Crystal; Space group; Case; Functional; Volume [Å³/atom]
Mg₃O₈Zn₅; Cm, #8; -0.75% biaxial strain parallel to (100); PET-MAD-S 1.6+D3(BJ) (machine-learned potential); 11.6
BaO₇Pb₂Zr; Imma, #74; -; PBEsol; 14.5